Calculated properties

Formula; Symmetry; Method; Result
O4 Rb4 Sn1; No. 2; DFT-PBE; ΔE_f -1.5 eV atom⁻¹
lithium imide (Li2NH); No. 62; DFT-PBE; bulk elastic modulus 38 GPa
CsTi2ICl4; C2/m; r²SCAN+U+rVV10; energy of the lowest non-ferromagnetic order relative to the ferromagnetic state -74 meV per magnetic atom
Cs2 I4 Ni1; No. 11; r²SCAN+rVV10; "ρ_calc 4.49 g/cm^3; formation energy with respect to competing phases 26 meV atom⁻¹; energy of cohesion 2.90 eV atom⁻¹"
C1 Cl3 N1 O1 Tl4; No. 8; hybrid DFT (HSE06); computed lowest direct bandgap 3.50 eV
Co1 F6 K2 Pd1; No. 225; r²SCAN+U; "maximum on-site magnetic moment 2.56 Bohr magnetons; spontaneous magnetization 0.08 T; energy of the lowest non-ferromagnetic order relative to the ferromagnetic state -155 meV per magnetic atom"
Cl1 K3 O1; No. 62; DFT-PBE; average volume per atom 28 Å^3/atom
Ca2 Co1 O4; No. 62; hybrid DFT (HSE06); average volume per atom 15 Å^3/atom